{"compound": "Janus SnSSe", "system": "2D form, 1 monolayer", "method": "LDA", "computed smallest valence-to-conduction band gap at the same k-point [eV]": 1.241}
{"compound": "InGaAsBi", "space_group": "R3m", "system": "(11-20) surface, 6.6 Å film", "method": "HSE06+D4", "computed smallest valence-to-conduction band gap at the same k-point [eV]": 0.816}
{"compound": "CdZnTe2 (cadmium zinc telluride)", "space_group": "I-42d, No. 122", "method": "HSE06@PBE", "computed smallest valence-to-conduction band gap at the same k-point [eV]": 1.763}
{"compound": "Hf3ZrS4Se4", "space_group": "P3m1", "system": "sheet, 1 layer", "method": "HSE06@PBE", "computed smallest valence-to-conduction band gap at the same k-point [eV]": 1.539}